Simulation summary

formula; system; functional; remark; Si–O interatomic distance for the new bond in the product structure [angstrom]
α-cristobalite SiO2(101) surface with 4.9 single silanol groups/nm²; "reaction La-O-H* + SiH3(NiPr2) → La-O-SiH3* + HNiPr2 (next cycle's ligand exchange; following O-H* + LaCp3 → O-La(C5H5)2* + CpH and then O-La(C5H5)2* + H2O → O-La(C5H5)(OH)* + CpH and then O-La(C5H5)(OH)* + H2O → O-La(OH)2* + CpH; the grafted La is bonded to two O and two OH of the surface), 1.63 nm² supercell"; r2SCAN+rVV10; "the reference surface relaxed to a lower form; the starting fragment isn't quite the equation's"; 1.66